When CuAlGaS3Br in Cm is calculated with r²SCAN+D3(BJ) (remark: doubtful: it includes the strain energy of another functional's geometry), the energy of mixing ΔE_mix (reference states: CuGa2S3Br and CuAl2S3Br, both in space group Cm) is -3.245 meV/atom.